DFT results

Q: What does r2SCAN give for tetragonal Sr$_{2}$MgWO$_{6}$ (at 300 K)?
A: The cutoff frequency for 50% of the phonon heat transport in 100 nm grains is 150 1/cm and the cutoff frequency for 90% of the phonon heat transport in 100 nm grains is 425 1/cm.

Task: estimate the HSE06 + spin-orbit coupling result for conduction electrons in La$_{3}$AgGeS$_{7}$ (space group P6$_{3}$, #173).
Answer: Seebeck coefficient at 900 K and a carrier concentration of 1e+21 cm⁻³ -88 μV K⁻¹